Simulation summary

DFT (r2SCAN) predicts that hexagonal lanthanum hydroxide has a shortest O–H distance of 0.96 Å and a shortest La–O distance of 2.55 Å.